Calculated properties

orthorhombic MnB2 (Pmmn)
functional: r2SCAN
mean Bader basin volume (Mn): 8.8 Å³
mean Bader basin volume (B): 7.3 Å³